Computed values

Calculations on a 2D slab of Sc<sub>3</sub>Sb<sub>3</sub>SeS<sub>2</sub>Te<sub>6</sub> with SevenNet-0 (machine-learned potential) (remark: doubtful: the cell and its end members may not have kept one structure) yield a mixing energy relative to isostructural ScSbSeTe<sub>2</sub> and ScSbSTe<sub>2</sub> sheets of 0.809 meV/atom.